First-principles data

hydroxylated hexagonal La2O3(0001), with 10.0 OH per nm², reaction O-La(iPrCp)2* + H2O → O-La(iPrCp)(OH)* + iPrCpH (co-reactant's ligand exchange; following O-H* + La(iPrCp)3 → O-La(iPrCp)2* + iPrCpH; the grafted La is bonded to one O and two OH of the surface), 1.20 nm² cell by r2SCAN+rVV10 => length of the newly formed La-O bond in the product 2.47 angstrom
α-cristobalite SiO₂(101) surface with 4.9 single silanol groups/nm², reaction Y-O-H* + LaCp3 → Y-O-La(C5H5)2* + CpH (next cycle's ligand exchange; following O-H* + YCp3 → O-Y(C5H5)2* + CpH and then O-Y(C5H5)2* + H2O → O-Y(C5H5)(OH)* + CpH and then O-Y(C5H5)(OH)* + H2O → O-Y(OH)2* + CpH; the grafted Y is bonded to three O and one OH of the surface), 1.63 nm² surface cell by r2SCAN+rVV10 (remark: a surface group had already gained or lost an atom, unlike in the equation; the starting fragment isn't quite the equation's) => new La-O bond length in the product 2.09 angstrom